r²SCAN run on YAgSn2S4 (P2/m) finished: shortest Y–X distance (X in the first shell) = 2.756 Å, longest Y bond length in the first coordination shell = 2.772 Å
r²SCAN run on YScAg4 (C2/m) finished: shortest Y–X distance (X in the first shell) = 3.014 Å, longest Y bond length in the first coordination shell = 3.046 Å